Calculated properties

DFT-r2SCAN predicts that BaSrMo2O8 (I-4m2) has a phonon free energy at 50 K of 63 meV per atom, a phonon free energy at 100 K of 60 meV per atom, a phonon free energy at 200 K of 45 meV per atom, a phonon free energy at 298 K of 23 meV per atom, a phonon free energy at 600 K of -83 meV per atom and a phonon free energy at 1000 K of -279 meV per atom.
r2SCAN+U predicts that SrMnO(BO$_{3}$) (Pnma, orthorhombic) has a phonon free energy at 50 K of 85 meV per atom, a phonon free energy at 100 K of 84 meV per atom, a phonon free energy at 200 K of 75 meV per atom, a phonon free energy at 298 K of 60 meV per atom, a phonon free energy at 600 K of -18 meV per atom and a phonon free energy at 1000 K of -174 meV per atom.